| Formula | Space group | Method | Result |
|---|---|---|---|
| Co2ZrIn | P6_3/mmc | DFT-r2SCAN | heat of formation -0.23 eV per atom |
| Np2ClF6 | Immm | r2SCAN+U | neptunium site moment 3.03 μB |
| Cs6UO6 | R-3 | r2SCAN shifted to the HSE06 gap + spin-orbit coupling | n(E ⊥ c) at 589 nm 1.91; n (E ∥ c, λ = 589 nm) 1.89 |
| CaSb2P | P4mm | r2SCAN+rVV10 | volume per atom 27.9 A^3/atom |